Calculated properties

We ran r²SCAN+rVV10 on Cs2SrH2F2 (#55) (remark: with a line 98% as strong at 587 cm⁻¹) and found that its strongest IR peak wavenumber is 548 cm-1.